{"compound": "SnSi5C4Ge2", "space_group": "P1", "system": "neutral Sn on the Si site (Sn_Si) (site 1 of 5), 24-atom host supercell", "method": "GGA-PBEsol", "density of states within about 0.4 eV of the Fermi level [states/eV per atom]": 0.198}
{"compound": "Ni2CuAl3", "space_group": "Cmmm", "system": "neutral Cu on the Ni site (Cu_Ni), 24-atom host supercell", "method": "GGA-PBE", "density of states within about 0.4 eV of the Fermi level [states/eV per atom]": 0.269}
{"compound": "ZrTiSe2Te2", "space_group": "Pm", "system": "As dopant on a Se site (As_Se) (next to 2 Ti and 1 Zr), 1/8 substitution", "method": "rev-vdW-DF2", "density of states within about 0.4 eV of the Fermi level [states/eV per atom]": 0.359}
{"compound": "TaIrSi", "space_group": "Pnma", "system": "Au dopant on an Ir site (Au_Ir), 1/8 substitution", "method": "GGA-PBEsol", "density of states within about 0.4 eV of the Fermi level [states/eV per atom]": 0.366}
{"compound": "In2GaP2Bi", "space_group": "P3m1", "system": "Ge dopant on a Bi site (Ge_Bi), 1/4 substitution", "method": "LDA", "density of states within about 0.4 eV of the Fermi level [states/eV per atom]": 0.114}
{"compound": "tetragonal VIr", "system": "with +0.75% equibiaxial strain applied parallel to (001)", "method": "LDA", "density of states within about 0.4 eV of the Fermi level [states/eV per atom]": 1.065}
{"compound": "CuAlSiSe4", "space_group": "C2", "method": "AM05", "remark": "doubtful", "density of states within about 0.4 eV of the Fermi level [states/eV per atom]": 0.289}
{"compound": "PtPd2NiSi4", "space_group": "P4mm", "system": "Sb dopant on a Si site (Sb_Si) (next to 4 Ni, 1 Pd, 1 Pt and 4 Si), -2.4% equibiaxial strain parallel to (001), Sb doping level 6.25%", "method": "LDA", "density of states within about 0.4 eV of the Fermi level [states/eV per atom]": 0.312}
{"compound": "LiIn", "space_group": "Pm-3m", "system": "neutral Li vacancy (V_Li), 32-atom host supercell", "method": "SCAN", "density of states within about 0.4 eV of the Fermi level [states/eV per atom]": 0.291}
{"compound": "Li2AgIn2", "space_group": "R3m", "system": "neutral Li-on-Ag antisite, 35-atom cell", "method": "r²SCAN", "density of states within about 0.4 eV of the Fermi level [states/eV per atom]": 0.200}
{"compound": "Hf2Au", "space_group": "I4/mmm", "system": "neutral Hf vacancy (V_Hf), -0.75% biaxial strain in the (001) plane, 27-atom supercell", "method": "r²SCAN", "density of states within about 0.4 eV of the Fermi level [states/eV per atom]": 0.594}
{"compound": "ZrCl3", "space_group": "P63/mcm", "system": "W substituting for Zr, 1 in 6", "method": "TPSS", "density of states within about 0.4 eV of the Fermi level [states/eV per atom]": 0.364}
{"compound": "Mo5WRe2", "space_group": "P-4m2", "method": "GGA-PBEsol", "density of states within about 0.4 eV of the Fermi level [states/eV per atom]": 0.776, "energy of mixing from W3Re and Mo3Re in the Pm-3n structure [meV/atom]": -2.642}
{"compound": "TaSnSe4", "space_group": "P-3m1", "system": "neutral F at an interstitial site (F_i), 24-atom host supercell", "method": "LAK", "density of states within about 0.4 eV of the Fermi level [states/eV per atom]": 0.267}
{"compound": "InGaB6Sb8", "space_group": "Amm2", "method": "PBE+D3(BJ)", "density of states within about 0.4 eV of the Fermi level [states/eV per atom]": 0.082}
{"compound": "Ru3Rh2Al5", "space_group": "C2/m", "system": "Sn dopant on an Al site (Sn_Al) (next to 4 Rh and 4 Ru), dopant: Sn, 10%", "method": "GGA-PBEsol", "remark": "doubtful", "density of states within about 0.4 eV of the Fermi level [states/eV per atom]": 0.368}
{"compound": "NiCu2Al", "space_group": "F-43m", "system": "neutral Ni vacancy (V_Ni), 32-atom host supercell", "method": "GGA-PBEsol", "density of states within about 0.4 eV of the Fermi level [states/eV per atom]": 0.386}
{"compound": "TiPdSi2", "space_group": "Pmn2_1", "system": "Ge dopant on a Si site (Ge_Si) (next to 4 Pd, 4 Si and 3 Ti), 1/16 substitution", "method": "GGA-PBE", "density of states within about 0.4 eV of the Fermi level [states/eV per atom]": 0.453}
{"compound": "NaLiPd6", "space_group": "C2/m", "system": "in-plane biaxial strain of +2%, (001)-oriented, i.e. {101} in the tetragonal setting", "method": "WC", "density of states within about 0.4 eV of the Fermi level [states/eV per atom]": 0.990}
{"compound": "BaHg", "space_group": "Pm-3m", "system": "neutral Hg vacancy, 32-atom cell", "method": "GGA-PBEsol", "density of states within about 0.4 eV of the Fermi level [states/eV per atom]": 0.784}
{"compound": "Ti2GaAs3", "space_group": "P-6m2", "system": "neutral Ga vacancy, 24-atom cell", "method": "revPBE", "density of states within about 0.4 eV of the Fermi level [states/eV per atom]": 0.457}
{"compound": "In2GaSb3", "space_group": "P3m1", "system": "Cd dopant on an In site (Cd_In) (site 2 of 2), 1/8 substitution", "method": "LDA", "density of states within about 0.4 eV of the Fermi level [states/eV per atom]": 0.193}
{"compound": "LuAu2In", "space_group": "Fm-3m", "system": "Pb dopant on an In site (Pb_In), 1/8 substitution", "method": "TPSS", "density of states within about 0.4 eV of the Fermi level [states/eV per atom]": 0.336}
{"compound": "C54 TiGe2", "system": "Ta dopant on a Ti site (Ta_Ti), dopant: Ta, 25%", "method": "GGA-PBEsol", "density of states within about 0.4 eV of the Fermi level [states/eV per atom]": 0.322}
{"compound": "Ta2Nb3N5", "space_group": "P-6m2", "system": "C dopant on a N site (C_N) (next to 3 Nb and 3 Ta), dopant: C, 20%", "method": "GGA-PBEsol", "density of states within about 0.4 eV of the Fermi level [states/eV per atom]": 0.282}
{"compound": "TaHfC2", "space_group": "P-6m2", "system": "neutral C vacancy (V_C) (next to 3 Hf and 2 Ta), 32-atom host supercell", "method": "optB88-vdW", "density of states within about 0.4 eV of the Fermi level [states/eV per atom]": 0.325}
{"compound": "GaAl2As3", "space_group": "Immm", "system": "Si dopant on an Al site (Si_Al), dopant: Si, 25%", "method": "GGA-PBE", "density of states within about 0.4 eV of the Fermi level [states/eV per atom]": 0.401}
{"compound": "alpha-Ti", "system": "substitutional Mg atom (Mg_Ti), dopant: Mg, 2.78%", "method": "GGA-PBE", "density of states within about 0.4 eV of the Fermi level [states/eV per atom]": 1.254}
{"compound": "cubic TiC", "method": "rSCAN", "density of states within about 0.4 eV of the Fermi level [states/eV per atom]": 0.135}
{"compound": "L10 AuCu", "method": "GGA-PBEsol", "density of states within about 0.4 eV of the Fermi level [states/eV per atom]": 0.300}
{"compound": "NbTiS4", "space_group": "Pmn2_1", "method": "r²SCAN", "density of states within about 0.4 eV of the Fermi level [states/eV per atom]": 0.434}
{"compound": "TaS2", "system": "nanosheet", "method": "GGA-PBEsol", "density of states within about 0.4 eV of the Fermi level [states/eV per atom]": 0.444}